First-principles data

PdHgBaF6 [C2] was studied in r²SCAN, where its hole effective mass along b equals 0.48 m0 and its mh* (⊥ ab plane) equals 12 m0.
CrCdLi2Cl6 [P1] was studied in r²SCAN+U, where its hole effective mass at 8° from [01−1] equals 6.8 m0 and its hole effective mass at 11° from [1−10] equals 49 m0.
Within r²SCAN+rVV10, CsRb2NbTe4 [I-42m] is found to have an in-plane (ab) hole effective mass of 1.1 m0 and a c-axis hole effective mass of 1.0 m0.
NaLiNbBr6 [P-31c] was studied in r²SCAN+rVV10, where its in-plane (ab) hole effective mass equals 2.7 m0 and its c-axis hole effective mass equals 2.5 m0.